Simulation summary

According to WC, monoclinic Pb2HgTe2Cl2 [C2/m] (remark: doubtful) has a direction-averaged hole mass m_h (harmonic mean) of 1.683 m0.
At the r2SCAN level, rhombohedral LiLuS2 [R-3m] (-4.5% biaxial strain in the (0001) plane) shows a direction-averaged hole mass m_h (harmonic mean) of 0.522 m0, a strain energy of 40.63 meV per atom and an average of the two in-plane principal stresses (tension taken as positive) of -7.980 GPa.
At the SCAN+rVV10 level, Ba2SrPbS4 [P2/m] (remark: doubtful) shows a direction-averaged hole mass m_h (harmonic mean) of 0.603 m0.
According to rev-vdW-DF2, monoclinic TiPtSn2S8 [P2/m] (remark: doubtful: the gap is so narrow that the bands may be inverted) has a direction-averaged hole mass m_h (harmonic mean) of 0.604 m0.